First-principles data

compound  symmetry  theory  Re ε$_r$ at 633 nm wavelength  Im(ε) at 633 nm
Pt$_7$Sn$_3$  #12  r2SCAN meta-GGA  1.8  35
Ag$_6$AlF$_8$  #164  r2SCAN meta-GGA  2.1  0.39
Sc$_4$TaIr$_5$  #123  r2SCAN meta-GGA  -6.0  14
LaRh$_2$As$_2$  #12  r2SCAN meta-GGA  1.6  15